Calculated properties

| Formula | System | Method | Remark | Result |
|---|---|---|---|---|
| N vacancy near the interface of SiO2 on Si3N4 (model 2) | interface 2, depth 6.3 Å into a-Si3N4, 3 silicon neighbors | HISS | one site in one model; a metastable level in HSE06; the glass itself may hold the carrier; the defect moves or rebonds away from this site; not converged with the cell's size; the same calculation in HSE06 missed its lab check | (-1/-2) charge transition level above the VBM of amorphous Si3N4 4.75 eV; (-2/-3) charge transition level above the VBM of amorphous Si3N4 4.63 eV |
| N vacancy close to the GaN(1-100)/Si3N4 interface | in the GaN, 0.5 Å away from interface 2, site bonded to 3 gallium and 1 silicon atoms | HSE06 hybrid DFT | one site in one model; one charge is only metastable; this method missed its lab check | (-1/-3) charge transition level above the VBM of amorphous Si3N4 3.13 eV; CTL (-1/-3) depth below the a-Si3N4 CBM 1.31 eV; defect transition level (-2/-3) above E_V of GaN 4.07 eV; thermodynamic transition level (-2/-3), energy below the conduction band edge of GaN -0.86 eV; (-2/-3) charge transition level above the VBM of amorphous Si3N4 3.06 eV; CTL (-2/-3) depth below the a-Si3N4 CBM 1.39 eV |
| interstitial H near the interface of amorphous Al2O3 on amorphous Si3N4 | 0.5 Å into the amorphous Al2O3 from interface 2, bonded to 1 O at charge +1, bonded to 2 Al at charge -1 | TASK | one site in one model; its depth differs with its charge; the same calculation in HSE06 missed its lab check | (+1/-1) charge transition level above the VBM of amorphous Si3N4 1.15 eV |
| missing Si atom close to the Si3N4/Si(111) heterointerface | 3.7 Å into Si from interface 1, 4-fold Si-coordinated site | HSE06 hybrid DFT | one site in one model; one charge is only metastable; the defect moves or rebonds away from this site; this method missed its lab check | (+1/0) charge transition level above the VBM of amorphous Si3N4 0.72 eV; CTL (+1/0) depth below the a-Si3N4 CBM 3.72 eV; thermodynamic transition level ε(-1/-2) relative to the Si valence band maximum 1.43 eV; E_CBM(Si) − ε(-1/-2) -0.31 eV; (-1/-2) charge transition level above the VBM of amorphous Si3N4 2.90 eV; CTL (-1/-2) depth below the a-Si3N4 CBM 1.54 eV |